We ran r²SCAN on Y3Ag4Zn2 [Amm2] and found that its ε″ (interband, 3 eV) is 7.2 and its ε″ (interband, 5 eV) is 6.4. When Sm2Mo2C3 [C2/m] is calculated with r²SCAN, the ε″ (interband, 0.5 eV) is 38, the ε″ (interband, 0.75 eV) is 36, the ε″ (interband, 1 eV) is 24, the ε″ (interband, 1.25 eV) is 17, the ε″ (interband, 1.5 eV) is 16 and the ε″ (interband, 2 eV) is 13. We ran r²SCAN on ScHf2InC [P4/mmm] and found that its ε″ (interband, 0.5 eV) is 0.41, its ε″ (interband, 0.75 eV) is 1.8, its ε″ (interband, 1 eV) is 5.1, its ε″ (interband, 1.25 eV) is 9.5, its ε″ (interband, 1.5 eV) is 10 and its ε″ (interband, 2 eV) is 14. When YScMgRu [P4mm] is calculated with r²SCAN, the ε″ (interband, 3 eV) is 11 and the ε″ (interband, 5 eV) is 6.9. When LaAu9In2 [R-3m] is calculated with r²SCAN, the ε″ (interband, 3 eV) is 9.5 and the ε″ (interband, 5 eV) is 5.9. We ran r2SCAN+rVV10 on InGe2SbTe5 [P3m1] and found that its ε″ (interband, 3 eV) is 23 and its ε″ (interband, 5 eV) is 4.7. When Sr3Ir2Zn4 [C2/m] is calculated with r²SCAN, the ε″ (interband, 3 eV) is 8.8 and the ε″ (interband, 5 eV) is 3.5. When Sr2PtSi2 [C2/m] is calculated with r²SCAN, the ε″ (interband, 3 eV) is 7.8 and the ε″ (interband, 5 eV) is 5.7.